Ti4Cu3Ag3 intermetallic in Amm2, no. 38 by DFT (r2SCAN) (remark: not the ground state) → average bond length from Ag to its 14 closest atoms 2.935 angstrom
Mg4Ag2Au4InHg in P2/m, no. 10 by DFT (r2SCAN) → average bond length from Ag to its 14 closest atoms 3.024 angstrom, average bond length from Au to its 14 closest atoms 3.116 angstrom
Sc4AgAuHgAl in C2/m, no. 12 by DFT (r2SCAN) → average bond length from Ag to its 14 closest atoms 3.164 angstrom, average bond length from Au to its 14 closest atoms 3.179 angstrom
Ag3AuAl2 in Amm2 by DFT-PBEsol → average bond length from Ag to its 14 closest atoms 2.944 angstrom